First-principles data

Y4Be4Al3Si(20-21) (P-6m2)
functional: r2SCAN meta-GGA
surface energy: 1.35 J/m²

ordered Cs2Te1.5S1.5(100) (P1)
functional: r2SCAN meta-GGA
surface energy: 0.17 J/m²

CaY4ReIr2AlH24(10-14) (R3m)
functional: r2SCAN meta-GGA
remark: may be polar
surface energy: 0.98 J/m²

CdZrSnS4(101) (Imma), same facet, different termination
functional: r2SCAN+rVV10
surface energy: 0.37 J/m²

NaMgCl3(140) (Pnma)
functional: r2SCAN meta-GGA
surface energy: 0.31 J/m²

MoRuB4 (P-6m2), (10-10) surface
functional: r2SCAN meta-GGA
surface energy: 2.61 J/m²

ZnGa2SnN4(210) (Pc)
functional: r2SCAN meta-GGA
surface energy: 1.75 J/m²

Y2InGa3O9(21-30) (P63cm)
functional: r2SCAN meta-GGA
surface energy: 1.01 J/m²

Sc4SiB4S(0001) (P-6m2)
functional: r2SCAN meta-GGA
surface energy: 1.65 J/m²

HgBe4Te5(120) (I-4)
functional: r2SCAN meta-GGA
surface energy: 0.35 J/m²

Mg2AlTaN4 (Pc), (110) surface
functional: r2SCAN meta-GGA
remark: may be polar
surface energy: 1.69 J/m²

Li2MgCrRe2B6P12(001) (Cmc21), NSP calculation
functional: r2SCAN meta-GGA
remark: may be polar
surface energy: 1.03 J/m²